{"compound": "BAlAsSb", "space_group": "Pmm2, No. 25", "system": "+0.5% uniaxial strain along [010]", "method": "GGA-PBEsol", "lattice parameter a [Å]": 3.775, "lattice parameter b [Å]": 3.856, "cell length c [Å]": 5.650, "mass density [g cm⁻³]": 4.734, "nearest-neighbor distance averaged over all atoms [Å]": 2.285, "min. As–1NN distance [Å]": 2.202}
{"compound": "HfZr₂SnS₈", "space_group": "C2/m, No. 12", "system": "+3% biaxial strain in the (001) plane", "method": "GGA-PBE", "lattice parameter a [Å]": 13.15, "lattice parameter b [Å]": 7.632, "cell length c [Å]": 7.431, "mass density [g cm⁻³]": 4.049, "nearest-neighbor distance averaged over all atoms [Å]": 2.588, "min. Sn–1NN distance [Å]": 2.607}
{"compound": "TiPt₃Si₄", "space_group": "Pm, No. 6", "system": "at 3 GPa", "method": "GGA-PBE", "lattice parameter a [Å]": 5.561, "lattice parameter b [Å]": 3.543, "cell length c [Å]": 6.182, "mass density [g cm⁻³]": 10.16, "nearest-neighbor distance averaged over all atoms [Å]": 2.455, "min. Pt–1NN distance [Å]": 2.412}
{"compound": "rock-salt LaAs", "space_group": "Fm-3m", "method": "GGA-PBEsol", "lattice parameter a [Å]": 6.113, "mass density [g cm⁻³]": 6.218, "nearest-neighbor distance averaged over all atoms [Å]": 3.056, "min. La–1NN distance [Å]": 3.056, "longest center-to-vertex distance in the La coordination polyhedron [Å]": 3.056, "expt.": "a = 6.137 Å (NaCl type)"}